Simulation summary

## triclinic ordered Ga₁.₇₅Al₀.₂₅O₃ [P-1], O self-interstitial (Oᵢ)
HSE06 hybrid DFT results
transition level above valence band (+2/+1): 0.61 eV
transition level below conduction band (+2/+1): 3.77 eV
transition level above valence band (+1/0): 0.95 eV
transition level below conduction band (+1/0): 3.43 eV
transition level above valence band (0/-2): 3.35 eV
transition level below conduction band (0/-2): 1.03 eV